Calculated properties

compound; functional; maximum p-type thermoelectric figure of merit at 900 K (κL scaled from 300 K)
scheelite-type hafnium germanate; derived from AMSET without the carriers' screening of phonons (r²SCAN's bands fitted to HSE06's, with spin-orbit coupling), and from the phonons' Boltzmann equation (r²SCAN+rVV10); 0.1